Task: estimate the PET-OMAD-S (machine-learned potential) result for CaCuAgIn (F-43m).
Answer: lowest optical phonon at the zone centre (negative if imaginary) 73.06 cm⁻¹

Task: estimate the rVV10 result for ytterbium oxide chloride (R-3m) (remark: doubtful: two programs disagree under rVV10).
Answer: lowest optical phonon at the zone centre (negative if imaginary) 70.82 cm⁻¹

Task: estimate the DFT-r2SCAN result for Tl7Sn3 (C2/m).
Answer: lowest optical phonon at the zone centre (negative if imaginary) 17.19 cm⁻¹

Q: What does DFT-PBEsol give for Ba2CdSe2F2 (P-4m2)?
A: The lowest optical phonon at the zone centre (negative if imaginary) is 60.84 cm⁻¹, the mean electronic relative permittivity is 5.043, the long-wavelength refractive index (mean over directions) is 2.246 and the birefringence (extraordinary less ordinary index) is -0.222.

Q: What does DFT-PBEsol give for MnIr2 (Cmmm) (uniaxial strain ∥ [010]: +3.6%, transverse dimensions constant)?
A: The lowest optical phonon at the zone centre (negative if imaginary) is 94.75 cm⁻¹.

Task: estimate the PET-MAD-S 1.6+D3(BJ) (machine-learned potential) result for Cd3ZnSTe3 (P3m1).
Answer: lowest optical phonon at the zone centre (negative if imaginary) 25.45 cm⁻¹, mean lattice thermal conductivity at 300 K 3.522 W/(m K), lattice thermal conductivity across the c axis at 300 K 3.925 W/(m K), lattice thermal conductivity along the c axis at 300 K 2.717 W/(m K) and mean lattice thermal conductivity at 300 K with a single isotope of each element 3.581 W/(m K)

Task: estimate the HISS result for Co2FeAl (Fm-3m) (-2% biaxial strain in the (001) plane).
Answer: lowest optical phonon at the zone centre (negative if imaginary) 228.1 cm⁻¹

Task: estimate the DFT-r2SCAN result for In2Al5As6Sb (R3m) (-2.25% biaxial strain parallel to (0001)).
Answer: lowest optical phonon at the zone centre (negative if imaginary) 27.02 cm⁻¹

Q: What does PET-OMat-S (machine-learned potential) give for WRuIr2 (I-4m2)?
A: The lowest optical phonon at the zone centre (negative if imaginary) is 94.06 cm⁻¹.

Q: What does SevenNet-l3i5 (machine-learned potential) give for ZrNbF6 (Fm-3m)?
A: The lowest optical phonon at the zone centre (negative if imaginary) is 18.39 cm⁻¹.

Task: estimate the DFT-PBEsol result for BaScGaTe4 (P-42m) (with the lattice vectors of BaAlGaTe4).
Answer: lowest optical phonon at the zone centre (negative if imaginary) 21.22 cm⁻¹, mean electronic relative permittivity 8.518, long-wavelength refractive index (mean over directions) 2.919 and birefringence (extraordinary less ordinary index) 0.294

Q: What does rVV10 give for ZrSSe (P2_1/m) (+0.75% biaxial strain parallel to (100))?
A: The lowest optical phonon at the zone centre (negative if imaginary) is 61.21 cm⁻¹.

Task: estimate the DFT-r2SCAN result for Ba5Ta4O15 (P-3m1).
Answer: lowest optical phonon at the zone centre (negative if imaginary) 66.38 cm⁻¹, mean electronic relative permittivity 4.389, long-wavelength refractive index (mean over directions) 2.095 and birefringence (extraordinary less ordinary index) -0.109

Task: estimate the DFT-PBEsol result for Nb3Ru4Cu (I4/mmm) (-1.2% biaxial strain in the (001) plane).
Answer: lowest optical phonon at the zone centre (negative if imaginary) 94.98 cm⁻¹

Q: What does DFT-HSE06 give for AgTaCl6 (R-3) (+1.5% biaxial (0001) strain at constant perpendicular cell length)?
A: The lowest optical phonon at the zone centre (negative if imaginary) is 26.46 cm⁻¹.

Q: What does PET-OMat-S (machine-learned potential) give for CrB-type YGe (Cmcm)?
A: The lowest optical phonon at the zone centre (negative if imaginary) is 98.86 cm⁻¹.

Q: What does DFT-PBEsol give for Ti2Ta5Mo (I4/mmm)?
A: The lowest optical phonon at the zone centre (negative if imaginary) is 79.52 cm⁻¹, the resistivity from phonons at 300 K (in the basal plane) is 30.39 μΩ cm, the resistivity from phonons at 300 K (along c) is 26.05 μΩ cm, the electron-phonon coupling constant λ is 1.403 and the electrons' mean free path at 300 K is 2.009 nm.

Q: What does DFT-HSE06 give for TaRu5Si4 (P4/mmm) (remark: doubtful)?
A: The lowest optical phonon at the zone centre (negative if imaginary) is -51.78 cm⁻¹.

Task: estimate the DFT-r2SCAN result for L21 MnFe2Si (uniaxially strained by +1.5% along [001]).
Answer: lowest optical phonon at the zone centre (negative if imaginary) 259.4 cm⁻¹

Task: estimate the DFT-r2SCAN result for ScPOTeSe2 (P1) (with the lattice vectors of AlPOTeSe2).
Answer: lowest optical phonon at the zone centre (negative if imaginary) 42.14 cm⁻¹

Task: estimate the PET-MAD-S 1.6 (machine-learned potential) result for B4AlSb3As2 (Imm2) (uniaxial strain ∥ [001]: +2.25%, transverse dimensions constant).
Answer: lowest optical phonon at the zone centre (negative if imaginary) 79.40 cm⁻¹

Q: What does DFT-r2SCAN give for MgCdZn2S4 (Amm2)?
A: The lowest optical phonon at the zone centre (negative if imaginary) is 55.19 cm⁻¹, the mean electronic relative permittivity is 4.995 and the long-wavelength refractive index (mean over directions) is 2.235.

Q: What does DFT-r2SCAN give for Cu2ZnSnS2Te2 (Fmm2) (P = 4 GPa)?
A: The lowest optical phonon at the zone centre (negative if imaginary) is 48.15 cm⁻¹.

Task: estimate the DFT-PBEsol result for Ba2Mg2SeS3 (Pmm2) (uniaxially strained by -1% along [001]).
Answer: lowest optical phonon at the zone centre (negative if imaginary) 48.52 cm⁻¹, mean electronic relative permittivity 5.394 and long-wavelength refractive index (mean over directions) 2.322

Task: estimate the DFT-HSE06 result for Zr2WMo3N6 (P312).
Answer: lowest optical phonon at the zone centre (negative if imaginary) 107.0 cm⁻¹

Task: estimate the DFT-HSE06 result for CuGePS (R3m) (+3.38% shear strain between [1-100] and [11-20]).
Answer: lowest optical phonon at the zone centre (negative if imaginary) 76.13 cm⁻¹

Task: estimate the DFT-HSE06 result for tau-manganese aluminum (-0.8% biaxial strain parallel to (110)) (remark: doubtful).
Answer: lowest optical phonon at the zone centre (negative if imaginary) 252.4 cm⁻¹

Q: What does DFT-PBEsol give for reidite (ZrSiO4) (I41/a) (+2.4% biaxial strain in the (001) plane, other dimensions held)?
A: The lowest optical phonon at the zone centre (negative if imaginary) is 182.2 cm⁻¹.

Task: estimate the DFT-PBEsol result for AlB3AsSb3 (Pmm2).
Answer: lowest optical phonon at the zone centre (negative if imaginary) 88.75 cm⁻¹

Task: estimate the BEEF-vdW result for Al2S2Se (Imm2).
Answer: lowest optical phonon at the zone centre (negative if imaginary) 60.77 cm⁻¹

Task: estimate the PET-MAD-S 1.6 (machine-learned potential) result for Au3Cu5 (Cmmm) (P = 3 GPa).
Answer: lowest optical phonon at the zone centre (negative if imaginary) 63.81 cm⁻¹

Task: estimate the DFT-PBEsol result for WSi3C4 (Amm2) (-3% biaxial strain parallel to (001)).
Answer: lowest optical phonon at the zone centre (negative if imaginary) 125.0 cm⁻¹